Simulation summary

r2SCAN predicts that monoclinic Na2Ga2OSe3 [C2, #5] has a shortest distance from Se to its first shell of neighbours of 2.394 Å and a longest distance from Se to its first shell of neighbours of 2.427 Å.

HSE06+D3 gives monoclinic Se2S [C2, #5] a shortest distance from Se to its first shell of neighbours of 2.201 Å and a longest distance from Se to its first shell of neighbours of 2.347 Å.

HSE06 gives rhombohedral Pb2Sn2SeTe3 [R3m, #160] ((0001) plane strained biaxially by +1%) (remark: doubtful: the cells may differ in a second way, such as a distortion that only some of them made, so their differences needn't come from the stated change) a shortest distance from Se to its first shell of neighbours of 3.050 Å and a longest distance from Se to its first shell of neighbours of 3.130 Å.

HSE06 predicts that monoclinic MgCdZn2Se2S2 [C2, #5] has a shortest distance from Se to its first shell of neighbours of 2.484 Å and a longest distance from Se to its first shell of neighbours of 2.627 Å.

r²SCAN+D3(BJ) predicts that monoclinic BiSbSTeSe [Cm, #8] has a shortest distance from Se to its first shell of neighbours of 2.684 Å and a longest distance from Se to its first shell of neighbours of 3.145 Å.

r2SCAN gives monoclinic BaSrAg2S2Se [Cm, #8] a shortest distance from Se to its first shell of neighbours of 2.687 Å and a longest distance from Se to its first shell of neighbours of 3.241 Å.

r2SCAN predicts that monoclinic Ge2BiSbSe5 [Cm, #8] has a shortest distance from Se to its first shell of neighbours of 2.494 Å and a longest distance from Se to its first shell of neighbours of 3.465 Å.

r2SCAN gives AgGaSe2O8 [C2/m] a shortest distance from Se to its first shell of neighbours of 1.610 Å and a longest distance from Se to its first shell of neighbours of 1.670 Å.

r2SCAN gives monoclinic Cu2HgSnSe3Te [Cm, #8] a shortest distance from Se to its first shell of neighbours of 2.410 Å and a longest distance from Se to its first shell of neighbours of 2.708 Å.

r²SCAN+D3(BJ) gives N2SeS2O2 [C2/c] a shortest distance from Se to its first shell of neighbours of 1.814 Å and a longest distance from Se to its first shell of neighbours of 1.814 Å.

r2SCAN predicts that monoclinic MgZn5S2Se4 [Cm, #8] has a shortest distance from Se to its first shell of neighbours of 2.438 Å and a longest distance from Se to its first shell of neighbours of 2.560 Å.